DFT results

Q: What does GGA-PBE give for HgTl2O2F4 (No. 68)?
A: The ΔEf is -1.23 eV per atom.

Task: estimate the r²SCAN result for PdCu2O3 (No. 15).
Answer: ΔEf -0.73 eV per atom

Task: estimate the GGA-PBE result for Cr5Li3Te8 (No. 164).
Answer: ΔEf -0.40 eV per atom

Task: estimate the r²SCAN result for uranium digermanide (No. 11).
Answer: ΔEf -0.36 eV per atom
Measurements on UGe2 (Cmmm) find a formation enthalpy of -20.9 kcal/mol, or -0.302 eV/atom (298 K).

Q: What does r²SCAN give for MgGeB2O6 (No. 163)?
A: The ΔEf is -2.46 eV per atom.

Task: estimate the r²SCAN result for Bi2AuI (No. 164).
Answer: ΔEf -0.15 eV per atom

Task: estimate the GGA-PBE result for MnAgF6 (No. 2).
Answer: ΔEf -1.89 eV per atom

Q: What does GGA-PBE give for SmRh2Sn (Fm-3m)?
A: The ΔEf is -0.67 eV per atom.